When YLuSe₂F₂ [#166] (-0.8% (0001) biaxial strain) is calculated with PBEsol, the electron effective mass is 0.50 electron masses.